- gaseous Al(OAc)3, name: tris(acetato)aluminium: binary-encounter-Bethe (BEB) theory on G0W0 levels//ωB97X-D3(BJ) (remark: not checked against measurements) Maxwellian electron-impact ionization rate coefficient at Te = 2 eV 2.5e-16 m³/s, Maxwellian electron-impact ionization rate coefficient at Te = 3 eV 2.8e-15 m³/s, Maxwellian electron-impact ionization rate coefficient at Te = 5 eV 2.3e-14 m³/s, Maxwellian electron-impact ionization rate coefficient at Te = 10 eV 1.4e-13 m³/s
- trigonal V2N in P-31m, Li_{i} migration: RPBE on r2SCAN geometries (remark: not checked against measurements) 3D migration barrier 0.96 eV, solution energy at the highest saddle point, relative to bulk Li 4.75 eV